Calculated properties

compound, system, functional, remark, result
"slab model of the orthorhombic Pca21 HfO2 (001) surface (free-standing, 4 cation layers)", "c as polar axis, F⁻ bound to the positive polar surface and F on O sites of the negative one, areal density 1 per 26 Å² each", one-shot HSE06 on r2SCAN+rVV10 orbitals and geometries, not checked against measurements, "surface energy (mean of both faces, relative to the crystal and free HF and H2O at 0 K) 1.1 J m⁻²; formation energy relative to bulk monoclinic P21/c and gas-phase HF and H2O at 0 K 506.1 meV per cation; parent bulk phase energy with the monoclinic (P21/c) bulk set to zero 71.9 meV per cation"
freestanding (001)-oriented monoclinic Hf0.5Zr0.5O2 (P21/c) thin film with a thickness of 2 cation layers, "alternating Hf/Zr layers, coverage of 2 H2O per 27 Å² surface cell on each side", r2SCAN on r2SCAN+rVV10 geometries, the same calculation in r2SCAN+rVV10 missed its lab check, "surface energy (mean of both faces, relative to the crystal and free H2O at 0 K) -0.1 J m⁻²; energy of adsorption on the initially bare film, per H2O (negative when energetically favoured) -1.636 eV"